Simulation summary

| Formula | System | Functional | WBI(Ce–F) | Wiberg bond index (WBI) between Ce and the hydroxo ligand | Lowest Ce–OH2 Wiberg bond index | Maximum Ce–OH₂ Wiberg bond index |
|---|---|---|---|---|---|---|
| [CeF(OH)(H₂O)₅]+ in aqueous media | distorted capped trigonal prismatic, doublet | ωB97M-V/SMD//B3LYP-D4 with no outer waters | 0.68 | 0.70 | 0.22 | 0.29 |